TaVN (P-3m1) | PBEsol | single-crystal elastic constant C33: 413.7 GPa | single-crystal elastic constant C44: 98.63 GPa | intraband plasma frequency ω_p (isotropic average): 4.943 eV | Drude ħω_p (ab-plane component): 4.869 eV | Drude plasma frequency for light polarized along c: 5.088 eV | ρ × λ (directional average): 10.24 10⁻¹⁶ Ω m²